| compound | case | functional | remark | log10 P_rxn (per collision, T = 100 °C, high-pressure limit) | log10 P_rxn (per collision, T = 200 °C, high-pressure limit) | log10 P_rxn (per collision, T = 300 °C, high-pressure limit) | log10 P_rxn (per collision, T = 400 °C, high-pressure limit) |
|---|---|---|---|---|---|---|---|
| gas-phase conversion of GeH3OCH3 to GeH2(OCH3)2 via protonolysis by CH3OH with release of H2 | - | transition-state theory with Eckart tunneling on ωB97M-V//ωB97X-D3(BJ) | this method missed its lab check on rates | -24.5 | -20.5 | -17.9 | -16.0 |
| gas-phase reaction Co(acac)2 + CH3 → Co(CH3C(O)CHC(CH2)O)(acac) + CH4 | acac: acetylacetonate | transition-state theory with Eckart tunneling on ωB97M-V//ωB97X-D3(BJ) | not checked against measurements | -8.4 | -7.5 | -6.8 | -6.4 |
| gas-phase protolytic ligand exchange between NbI5 and HN(CH3)2 forming Nb(N(CH3)2)I4 and HI | - | transition-state theory with Eckart tunneling on ωB97M-V//ωB97X-D3(BJ) | this method missed its lab check on rates; one step's saddle wasn't found in DFT | -7.1 | -6.7 | -6.5 | -6.2 |
| oxidative addition Rh(CH2CHCH2)(CO)2(g) + SiHCl3(g) → RhH(CH2CHCH2)(SiCl3)(CO)2(g) | - | transition-state theory with Eckart tunneling on ωB97M-V//ωB97X-D3(BJ) | this method missed its lab check on rates; overstated, as the saddle lies below the reactants; may be far slower at low pressure | -6.1 | -6.1 | -6.1 | -6.1 |